| Crystal | Case | Method | Remark | Bond dissociation energy at 0 K [eV] |
|---|---|---|---|---|
| the gas-phase dissociation Ru(acac)(CO) → Ru(CO) + acac | acac: acetylacetonato | PBE0-D3(BJ)//ωB97X-D3(BJ) | not checked against measurements | 3.76 |
| gas-phase dissociation SnH2(NCMe) → SnH2 + MeCN | NCMe: acetonitrile | B2GP-PLYP-D3(BJ)//ωB97X-D3(BJ) | not checked against measurements | 0.62 |
| gas-phase dissociation Ni(CO)2(CNMe) → Ni(CO)(CNMe) + CO | CNMe: methyl isocyanide | ωB97M-V//ωB97X-D3(BJ) | not checked against measurements | 1.23 |
| dissociation of gaseous SbCl2(SH) into SbCl2 and SH | - | CCSD(T)//ωB97X-D3(BJ) | not checked against measurements | 2.57 |
| the gas-phase dissociation AlH3(SMe2) → AlH2(SMe2) + H | - | ωB97M-V//ωB97X-D3(BJ) | not checked against measurements | 3.74 |
| gas-phase dissociation InH2Me → InH2 + CH3 | - | CCSD(T)//ωB97X-D3(BJ) | not checked against measurements | 2.73 |
| vapor-phase elimination of atomic Cl from TiCl3 to give TiCl2 | - | ωB97M-V//ωB97X-D3(BJ) | not checked against measurements | 4.39 |
| vapor-phase elimination of atomic H from GeH(OH)2 to give Ge(OH)2 | - | ωB97M-V//ωB97X-D3(BJ) | not checked against measurements | 1.00 |